Calculated properties

Compound  Case  Theory  Remark  ΔΔE_ads vs. clean surface (positive = weaker binding) [eV]
NH3* on PhEt-covered Mo(110) (1.7 PhEt nm⁻²)  1.75 nm² cell, PhEt: ethylbenzene  rev-vdW-DF2  this method missed its lab check on clean surfaces; the search may have missed a lower arrangement of the layer; the clean surface's cell may differ in width  0.27